Q: What does DFT (LDA) give for a neutral Sn-on-S antisite in PbSnSSe (R3m) (28-atom cell, from the pure elements) (remark: doubtful: it includes the strain energy of another functional's geometry)?
A: The defect formation energy is 2.20 eV.

Task: estimate the DFT-PBE result for a neutral Ta interstitial in TaNbN (Cm) (27-atom cell, from the pure elements).
Answer: defect formation energy 9.01 eV

Task: estimate the r2SCAN+D3(BJ)-ATM result for a neutral carbon vacancy (site 2 of 2) in Zr5Al2C3 (C2/m) (30-atom host supercell, chemical potentials taken from the elemental phases) (remark: doubtful: it includes the strain energy of another functional's geometry).
Answer: defect formation energy 3.41 eV

Q: What does vdW-DF-cx give for a neutral Se vacancy in GeSSe (P-3m1) (54-atom cell, from the pure elements) (remark: doubtful: it includes the strain energy of another functional's geometry)?
A: The defect formation energy is 0.54 eV.